MgZnTe2 in I-42d, (110) surface, 11.1 Å film by PBEsol+D3(BJ) => theoretical E_gap 2.03 eV
TaSe2 (tantalum diselenide) in R-3m, 2D form, 2 layers by optB88-vdW => electronic DOS in a window of about ±0.2 eV centered on the Fermi energy 0.625 states/eV per atom